Simulation summary

Q: What does r²SCAN give for SnNi4P3 (#31)?
A: The D_calc is 6.91 g/cm3, the cohesive energy (E_coh) is 4.40 eV atom⁻¹ and the density of states at the Fermi level is 0.273 per eV per atom.